monoclinic Ba2Ni2Zn in C2/m by r2SCAN+rVV10 => average QTAIM atomic volume of Ba 44.4 Å^3, average QTAIM atomic volume of Ni 17.7 Å^3, average QTAIM atomic volume of Zn 17.8 Å^3
hexagonal GdPuH2I4 in P-6m2 by r2SCAN+rVV10 => average QTAIM atomic volume of Gd 16.9 Å^3, average QTAIM atomic volume of Pu 20.2 Å^3, average QTAIM atomic volume of H 8.1 Å^3, average QTAIM atomic volume of I 41.4 Å^3
SrCa2Al2 in C2/m by DFT (r2SCAN) => average QTAIM atomic volume of Sr 25.7 Å^3, average QTAIM atomic volume of Ca 25.5 Å^3, average QTAIM atomic volume of Al 47.6 Å^3
monoclinic Cs2US3 in C2/m by r2SCAN+rVV10 => average QTAIM atomic volume of Cs 37.3 Å^3, average QTAIM atomic volume of U 20.6 Å^3, average QTAIM atomic volume of S 33.2 Å^3
tetragonal Tl2BaPaF8 in I-4m2 by DFT (r2SCAN) => average QTAIM atomic volume of Tl 29.0 Å^3, average QTAIM atomic volume of Ba 24.9 Å^3, average QTAIM atomic volume of Pa 16.9 Å^3, average QTAIM atomic volume of F 15.5 Å^3
Cs2RbPdO2 in Pnnm by r2SCAN+rVV10 => average QTAIM atomic volume of Cs 34.6 Å^3, average QTAIM atomic volume of Rb 26.8 Å^3, average QTAIM atomic volume of Pd 30.8 Å^3, average QTAIM atomic volume of O 16.5 Å^3
orthorhombic NiPt3 in Pmm2 by DFT (r2SCAN) => average QTAIM atomic volume of Ni 10.5 Å^3, average QTAIM atomic volume of Pt 15.9 Å^3
tetragonal NaSr2AmTi4O12 in P-42m by DFT (r2SCAN) => average QTAIM atomic volume of Na 8.3 Å^3, average QTAIM atomic volume of Sr 15.2 Å^3, average QTAIM atomic volume of Am 16.9 Å^3, average QTAIM atomic volume of Ti 6.7 Å^3, average QTAIM atomic volume of O 12.5 Å^3